rhombohedral S3SeW2 (space group R3m, No. 160), -2.4% equibiaxial strain in (0001) / HSE06+D3(BJ) / computed minimum direct energy gap 2.560 eV